Calculated properties

orthorhombic Pbca (antipolar) ZrO₂ doped with Al at a 6.25% cation-site fraction and O-deficient through 1.56% compensating and 1.56% uncompensated O-site vacancies, fully relaxed, single Zr₃₀Al₂O₆₂ SQS
functional: HSE06 on r2SCAN+rVV10 geometries
remark: not checked against measurements
highest occupied state relative to that of the ferroelectric Pca2_1 phase (anion alignment): -0.03 eV
CBM position referenced to the CBM of the polar Pca21 phase, using anion alignment: 0.21 eV

reactant complex (RC) of the protolysis AlF₃(g) + HCl(g) → AlClF₂(g) + HF(g), multiplicity: singlet
functional: ωB97X-D3(BJ)
d(H–F) for the bond formed by the reaction: 2.52 Å
Mayer bond order of the H–F bond formed in the reaction: 0.00